Computed values

crystal & space group & theory & VRH shear modulus G [GPa] & modulus of elasticity (Hill average) [GPa] & max. Γ phonon freq. (computed cell) [1/cm] & formation energy referenced to the Pm phases of HfZr2TiSi4 and NbZr2TiSi4 [meV atom⁻¹] \\
\hline
HfNbZr4Ti2Si8 & Pm, #6 & PET-OMAD-S (machine-learned potential) & 91.76 & 227.2 & 421.0 & -2.408 \\